Simulation summary

## hexagonal BaAu2 (space group P6/mmm)
r²SCAN results
mean density of states in a window of roughly ±0.2 eV centred on E_F: 0.297 states/eV per atom
average Fermi velocity: 7.083 10⁵ m/s
G_VRH: 17.87 GPa
Hill Young's modulus E_H: 48.05 GPa
single-crystal elastic constant C11: 94.90 GPa
single-crystal elastic constant C12: 66.38 GPa

## BaNiS2O8 (space group R-3)
PBE0 results
E_onset (α = 10 μm⁻¹): 7.827 eV
reflectance R at λ = 589 nm: 5.553 %
n at 589 nm: 1.617
k at 589 nm: 0.000
n at 193 nm: 1.737
k at 193 nm: 0.000

## trigonal Ca2AsI (space group P3m1)
r²SCAN results
remark: doubtful
orientationally averaged effective hole mass (harmonic average): 1.084 m₀

## monoclinic In3Bi6SbAs2 (space group C2/m)
vdW-DF2 results
mean density of states in a window of roughly ±0.4 eV centred on E_F: 0.705 states/eV per atom

## tetragonal Pb2HfNbO6 (space group I4/mmm)
r²SCAN results
mean atomic volume: 13.7 A^3/atom

## trigonal Ti5Cu3Al2 (space group P3m1)
LDA results
theoretical bandgap: 0.00 eV

## trigonal Ti6N6TeS2 (space group P-31m)
HSEsol results
theoretical bandgap: 0.00 eV

## orthorhombic Fe3Co3Ni (space group Fmm2)
MACE-MPA-0 (machine-learned potential) results
bulk elastic modulus: 198 GPa

## orthorhombic Ba2Pd3O5 (space group Cmmm), at 15 gigapascals
MACE-MPA-0 (machine-learned potential) results
mean atomic volume: 14.4 A^3/atom

## Be4CdTe5 (space group I-4m2)
PBEsol0 results
E_onset (α = 10 μm⁻¹): 4.025 eV
reflectance R at λ = 589 nm: 20.16 %
n at 589 nm: 2.630
k at 589 nm: 0.000
n at 193 nm: 3.353
k at 193 nm: 2.793

## rhombohedral Cd6MnTe7 (space group R3m)
r²SCAN results
density: 5.520 g/cc
mean nearest-neighbour distance: 2.820 Å
length of lattice vector a: 4.625 Å
length of lattice vector c: 79.06 Å
⟨d_NN⟩ (Mn site, 4-fold coordination): 2.774 Å

## BaCaAg2As2 (space group P-3m1), -0.75% uniaxial strain along [11-20]
HSE06 results
mean lateral strain ε_lat: 0.215 %

## CaZrN2 (space group R-3m)
HSE06 results
E_form: -1.61 eV/atom

## full-Heusler MnCo2Ge, (001) biaxial strain, ε = -1.5%
PBEsol results
mean atomic volume: 11.2 A^3/atom

## triclinic C4Cl4S3 (space group P-1)
rVV10 results
theoretical minimum direct band gap: 1.573 eV

## orthorhombic Zr3NiGe2Si2 (space group Pmm2)
PET-OMat-S (machine-learned potential) results
mean atomic volume: 17.4 A^3/atom